| crystal | case | theory | remark | result |
|---|---|---|---|---|
| low-density amorphous structure of InGaZnO<sub>4</sub> at 4.75 grams per cubic centimetre | In atom (bonded to 4 O; 3.15 Å from the defect) at an O vacancy holding one H (charge -1; as H on metal; the missing O was bonded to 1 In, 1 Ga and 2 Zn; nearest metals Zn at 1.7 Å, Ga at 2.0 Å, Zn at 2.3 Å, In at 2.5 Å and Zn at 3.2 Å) | r²SCAN | such values missed their lab check, which had only other elements; a learned potential made the glass; it may ionize in a larger cell; metals trap two of the electrons, and in HSE06 such forms are almost never as stable as charge +1 | ¹¹⁵In nuclear quadrupole coupling constant (C_Q) -313 MHz; η (EFG) 0.85 |
| In<sub>2</sub>O<sub>3</sub> in the amorphous state | In atom (bonded to 6 O at 2.13 to 2.30 Å), sample 1, generated by quenching, no defect introduced | r²SCAN with semicore states | such values missed their lab check, which had only other elements; a learned potential made the glass | ¹¹⁵In nuclear quadrupole coupling constant (C_Q) 114 MHz |
| amorphous indium-gallium oxide (2:1 In:Ga) | In atom (bonded to 5 O; 2.61 Å from the defect) at interstitial H (charge -1; as H on metal; nearest metals In at 1.9 Å, Ga at 2.4 Å, In at 2.6 Å, Ga at 2.9 Å and In at 3.0 Å) | LAK on r²SCAN geometries | such values missed their lab check, which had only other elements; a learned potential made the glass; usually not the lowest form at this charge | ¹¹⁵In nuclear quadrupole coupling constant (C_Q) 177 MHz |